DFT results

SnSeTe in I212121 by GW (G₀W₀@r2SCAN) => photon energy at which the absorption coefficient reaches 10 μm⁻¹ 2.724 eV, 589 nm reflectivity 24.74 %, index of refraction n for 589 nm light 2.979, extinction coefficient k at 589 nm 0.000, index of refraction n for 193 nm light 2.007, extinction coefficient k at 193 nm 1.837
As4 Ta3 in I4/mmm, #139 by r²SCAN => calculated band-gap energy 0.00 eV